{"compound": "monoclinic Rb3InO3", "space_group": "P2_1/c", "system": "V_O defect", "method": "the study of a defect (r2SCAN, against HSE06's band edges)", "energy to form one oxygen vacancy in the most reducing (O-poor) limit, with the Fermi level at the centre of the band gap [eV]": -0.25}